Simulation summary

Compound; Symmetry; System; Method; Remark; Result
K₂BaCuN₆O₁₂; Fmmm, No. 69; neutral barium-on-potassium antisite (Ba(K)), periodic cell with 44 atoms; r2SCAN; -; "mean outward relaxation of the nearest neighbours around the defect -0.141 Å; maximum host-atom displacement 0.235 Å"
RhNiCu₂Al₄; C2, No. 5; platinum-for-nickel substitution (Pt(Ni)), site fraction 1/4; PET-OMat-S (machine-learned potential); -; energy of substitution -0.56 eV
HfNbMn₂(110) surface; Fm-3m, No. 225; film 8.7 angstroms in thickness; HISS; doubtful; WF 4.25 eV
Mg₂CdSe₃; Cc, No. 9; -; mBJ; -; electron effective mass 0.26 m₀
ScAgTe₂(001) surface; P-42₁m, No. 113; film 9.1 angstroms in thickness; PET-OMat-S+D3(BJ) (machine-learned potential); -; surface energy γ 0.52 J/m^2
BaAg₂Al(10-10) surface; P6₃/mmc, No. 194; film 11.9 angstroms in thickness; r²SCAN+SOC; -; WF 2.83 eV
Sc₁₄Hf₁₄Ir₁₉Pd₂; P-1, No. 2; intermediate pair; r2SCAN; -; DOS near E_F (about ±0.4 eV) 0.341 states/eV per atom
SiSSe; C2/m, No. 12; arsenic-for-sulfur substitution (As(S)), 6.25% As-doped; evGW@r²SCAN; -; "calculated largest gap near E_F 2.732 eV; calculated energy gap between occupied and unoccupied states 2.732 eV"
LaFeSi₂; P2₁/m, No. 11; neutral boron interstitial defect (Bᵢ), 32-atom host supercell, chemical potentials taken from the elemental phases; r2SCAN; -; defect formation energy 1.74 eV
LaCoGa₆; P4/mmm, No. 123; aluminum-for-gallium substitution (Al(Ga)) (next to 2 Co and 3 Ga), site fraction 1/24; HISS; -; DOS near E_F (about ±0.4 eV) 0.246 states/eV per atom
Mg₄La₂NdAg₄; Immm, No. 71; -; PET-OMat-S (machine-learned potential); -; bulk modulus K 48 GPa
BaCa₂P₂(10-11) surface; P-3m1, No. 164; film 3.6 angstroms in thickness; r²SCAN+D3(BJ)-ATM+SOC; -; calculated direct band gap 1.893 eV
CrRu₂(010) surface; Pnma, No. 62; film 4.0 angstroms in thickness; vdW-DF2; -; WF 4.65 eV
Nb3WV2C6; Pm; neutral Nb vacancy (site 1 of 3), 24-atom cell, from the pure elements; MACE-MPA-0 (machine-learned potential); -; defect formation energy 4.17 eV
ordered Ta₀.₂₅Nb₀.₇₅Ni; I4mm, No. 107; -; r2SCAN; -; mean atomic volume 14.4 A^3/atom
Cs₅CuBi₂(11-20) surface; R-3m, No. 166; film 16.1 angstroms in thickness; rev-vdW-DF2; doubtful: it includes the strain energy of another functional's geometry; surface energy γ 0.31 J/m^2